Computed values

At the transition-state theory with Eckart tunneling on ωB97M-V//ωB97X-D3(BJ) level, the gas-phase protolysis SiHCl3 + H2O2 → SiCl3OOH + H2 (remark: this method missed its lab check on rates) shows a log10 of the reaction probability per collision (100 °C, high-pressure limit) of -23.9, a log10 of the reaction probability per collision (200 °C, high-pressure limit) of -20.1, a log10 of the reaction probability per collision (300 °C, high-pressure limit) of -17.5 and a log10 of the reaction probability per collision (400 °C, high-pressure limit) of -15.6.
At the RPBE on rescaled rev-vdW-DF2 geometries level, H diffusion into the Si-terminated (112) surface of tetragonal WSi2 (the most weakly bound atom of an adsorbed layer of 9.7 H atoms/nm² (8 per cell), with the others left on the surface, from its most stable site up to 2.15 Å deep to that 2.15 to 4.3 Å deep) (remark: not checked against measurements) shows an overall barrier (without zero-point energy) of 0.29 eV.
At the ωB97M-V//PBE0-D3(BJ) level, the gas-phase reaction TiCp2(OiPr)2 → TiCp2(OH)(OiPr) + propene (remark: not checked against measurements) shows a reaction enthalpy at 298 K of 67.2 kJ/mol, a Gibbs energy of reaction at 298 K and 1 bar of 9 kJ/mol, a Gibbs energy of reaction at 500 K and 1 bar of -32 kJ/mol and a Gibbs energy of reaction at 700 K and 1 bar of -73 kJ/mol.
At the rev-vdW-DF2//r2SCAN+rVV10 level, tricarbonyl(cycloheptatriene)molybdenum adsorbed on a full inhibitor layer of acetic acid (bound by AcOH → C2H3O2* + ½ H2; 5.6 per nm²) on bare TiN(100) (1.78 nm² cell) (remark: not checked against measurements) shows a molecular adsorption energy (negative if bound) of -0.49 eV.
According to DFT (r2SCAN), an O atom (bonded to 1 Ga and 2 Zn; 2.55 Å from the defect) at an O vacancy holding two H (charge 0; as two H on metals; the missing O was bonded to 2 In, 1 Ga and 1 Zn; nearest metals In at 2.1 Å, Zn at 2.2 Å, Ga at 2.3 Å, In at 2.6 Å and Zn at 3.0 Å) in amorphous InGaZnO4 (a-InGaZnO4) (remark: not checked against measurements; a learned potential made the glass; with the core hole its sign may differ) has an initial-state O 1s binding-energy shift (relative to its element's mean in the defect-free film) of -0.19 eV and an initial-state O 1s binding-energy shift (relative to the same atom without the defect) of 0.09 eV.
At the rev-vdW-DF2 level, Ta(CH3)2Cl surface species on a TaSi2(10-12) slab with silicon termination (remark: the surface itself rearranges) shows a Ta-Cl bond length within the adsorbate of 2.49 Å.
According to r2SCAN-D4/SMD//B3LYP-D4, Si–N bond cleavage by aqueous H2PO4⁻ in the silicon nitride cluster model Si(NHSiH3)2(OH)-NHSiH3 (3 further explicit waters, etchant at 1 mol/L, associative path) (remark: this method missed its lab check; ωB97M-V's Si-N barriers are far below those from measured etch rates) has a Gibbs energy barrier at 25 °C (largest rise from the reactants or any minimum reached first) of 45.9 kJ/mol and a log10 of the Eyring rate per bond in s⁻¹ (25 °C, 1 mol/L of etchant) of 4.8.
According to rev-vdW-DF2, the reaction TiI3* → TiI2* + I* on Si-terminated C54-TiSi2(111) (remark: this method puts whole depositions too far uphill) has a reaction energy (each species adsorbed separately) of 0.09 eV.
According to r2SCAN+rVV10, an unsupported 6-cation-layer Hf0.5Zr0.5O2 (-111) slab cleaved from the monoclinic P21/c phase (Hf and Zr in alternate planes, bare, doped with 2 La for Hf and 1 O vacancy per 44 Å² cell, dopants in the outermost cation layer) (remark: this method missed its lab check) has a segregation energy from the film's middle (negative if favorable) of -1.502 eV per La.
At the rev-vdW-DF2 level, an ordered monolayer of the phosphonic acid C6H7O3P (R-PO(OH)2 → RPO3* + H2, R = phenyl) on pristine Mo(110) (3.58 molecules per nm², 1 per cell) (remark: this kind of calculation missed its lab check) shows a monolayer thickness (from the uncoated surface's top atom to the molecules', not counting H) of 7.0 Å.
At the r2SCAN+rVV10 level, the initially bare (10-10) surface of AlN after replacing 2.2 N per nm² with 3 Br each (0.93 nm² cell) shows a mean Bader charge before the modification (surface Al bonded to 1 Br of the added atoms) of 2.45 e, a mean Bader charge after the modification (surface Al bonded to 1 Br of the added atoms) of 2.47 e, a mean length of the intact back bonds to N before the modification (surface Al bonded to 1 Br of the added atoms) of 1.838 Å and a mean length of the intact back bonds to N after the modification (surface Al bonded to 1 Br of the added atoms) of 1.871 Å.
According to DD-PBE0, oxygen vacancy in amorphous In–Ga–Zn–O (In:Ga:Zn = 3:1:1) (mean over sites, Fermi level at the conduction band minimum, against ½O2) (remark: a learned potential made the glass; not checked against measurements; some of its traps are shallow in r2SCAN, and may ionise in a larger cell) has a formation energy (charge 0) of 3.35 eV.
According to B2GP-PLYP-D3(BJ)//ωB97X-D3(BJ), dissociative electron attachment to gas-phase GaH(NH2)2 yielding Ga(NH2)2⁻ + H (remark: not checked against measurements) has a thermochemical threshold energy at 0 K of 2.08 eV.
At the rev-vdW-DF2 level, the elementary step AlH(CH3)Cl* → AlH(CH3)* + Cl* at the Al/Rh-terminated (110) surface of RhAl (remark: this method missed its lab check) shows an activation barrier from the adsorbed reactant of 0.11 eV and an energy of the transition state relative to the gas-phase reactant of -2.54 eV.
At the ωB97X-D3(BJ) level, the first-order saddle point on the gas-phase ligand-exchange pathway from MoOCl4 + SiH2I2 to MoOCl3I + SiH2ClI (singlet path) shows a Si-Cl distance (forming bond) of 2.27 Å and a Si-Cl Mayer bond order (forming bond) of 0.75.
According to RPBE//rev-vdW-DF2, cyclo[CH(SiCl3)CHCHCHCH] adsorbed on Si-terminated NbSi2(10-12) (remark: the same calculation in rev-vdW-DF2 missed its lab check) has an adsorption energy (negative if bound) of -0.03 eV and a formation energy (against HCl(g), SiH4(g), CH4(g) and H2(g)) of 4.49 eV.